{"formula": "H-passivated Si(111) (one H per top Si) after 5.2 per nm² of H-to-F exchange", "case": "one impact of a neutral 50 eV Ar atom, incident at 90° to the surface plane, undeflected path 1.28 Å from F and 1.25 Å from Si, respectively 1.6 Å above and 0.1 Å below the highest host atom, depth positive below that atom, target temperature 0 K", "xc": "r2SCAN molecular dynamics", "remark": "one trajectory, not a mean", "kinetic energy of the projectile (at 0.8 fs) [eV]": 50.01, "kinetic energy of the projectile (at 5 fs) [eV]": 49.91, "kinetic energy of the projectile (at 9.2 fs) [eV]": 48.90, "kinetic energy of the projectile (at 13.4 fs) [eV]": 44.45, "kinetic energy of the projectile (at 17.8 fs) [eV]": 38.99, "kinetic energy of the projectile (at 22.5 fs) [eV]": 37.70}
{"formula": "clean (111)-oriented copper surface", "case": "one impact of a neutral 50 eV Ar atom, incidence along the surface normal, impact parameters of 1.39 Å and 1.43 Å with respect to two first-layer Cu atoms, surface temperature 0 K, depth counted downward from the top host atom", "xc": "r2SCAN molecular dynamics", "remark": "one trajectory, not a mean", "kinetic energy of the projectile (at 29.2 fs) [eV]": 16.58, "kinetic energy of the projectile (at 38.8 fs) [eV]": 1.74, "kinetic energy of the projectile (at 70.4 fs) [eV]": 1.71, "kinetic energy of the projectile (at 108.5 fs) [eV]": 2.74, "kinetic energy of the projectile (at 126.2 fs) [eV]": 2.90, "kinetic energy of the projectile (at 160.7 fs) [eV]": 2.93}
{"formula": "clean monoclinic HfO2(-111) surface", "case": "one impact of a neutral 25 eV Ar atom, off-normal angle 30°, line of incidence missing Hf at 1.2 Å below the top by 0.55 Å and O at 0.6 Å below the top by 1.68 Å, substrate at 0 K, z measured downward from the highest host atom, z < 0 above", "xc": "r2SCAN molecular dynamics", "remark": "one trajectory, not a mean", "kinetic energy of the projectile (at 37 fs) [eV]": 8.34, "kinetic energy of the projectile (at 45.6 fs) [eV]": 11.70, "kinetic energy of the projectile (at 54.2 fs) [eV]": 12.02, "kinetic energy of the projectile (at 62.7 fs) [eV]": 12.15, "kinetic energy of the projectile (at 71.1 fs) [eV]": 12.19, "kinetic energy of the projectile (at 79.6 fs) [eV]": 12.20}
{"formula": "bare (100)-oriented TiN surface", "case": "one impact of a neutral 5 eV O atom, perpendicular impact, aimed 1.08 Å laterally from a surface N at the very top and 1.12 Å from a Ti atom 0.2 Å beneath the top, 0 K slab, at the instant of greatest force on the projectile", "xc": "r2SCAN molecular dynamics", "remark": "the total energy wasn't well conserved; one trajectory, not a mean", "kinetic energy of the projectile [eV]": 1.67}